Within DD-PBE0 on HSE06 geometries, Cl on O's site next to Ga on Al's site in α-Al2O3 (R-3c) (charge +2, spin 1/2, about C1 symmetry, nucleus: Cl with 3 Al at 2.14 to 2.27 Å and 1 Ga at 2.33 Å, part of the defect, 2.76 Å from the atom with the most spin) is found to have a CQ(³⁵Cl) of 14.0 MHz and a net unpaired spin inside the atomic Voronoi polyhedron of 0.005 electrons.